Computed values

MACE-MPA-0+D3(BJ) (machine-learned potential) run on Ti2Pt2InBi in I-42d, tetragonal finished: elastic constant C44 = 44.19 GPa, Poisson's ratio (Hill average) = 0.369, longitudinal speed of sound in a polycrystal = 4.045 km/s, transverse speed of sound in a polycrystal = 1.843 km/s, elastic Debye temperature = 227.1 K
EAM (force field) run on Ti2WNi in P4/mmm, tetragonal finished: elastic constant C44 = 97.13 GPa, Poisson's ratio (Hill average) = 0.324, longitudinal speed of sound in a polycrystal = 5.259 km/s, transverse speed of sound in a polycrystal = 2.683 km/s, elastic Debye temperature = 358.3 K
PET-OMat-S (machine-learned potential) run on CaPt3Al2 in P6/mmm finished: elastic constant C44 = 62.56 GPa, Poisson's ratio (Hill average) = 0.265
PET-OMat-S (machine-learned potential) run on V4Au2CN in P-3m1, trigonal finished: elastic constant C44 = 71.19 GPa, Poisson's ratio (Hill average) = 0.304, longitudinal speed of sound in a polycrystal = 5.262 km/s, transverse speed of sound in a polycrystal = 2.792 km/s, elastic Debye temperature = 400.1 K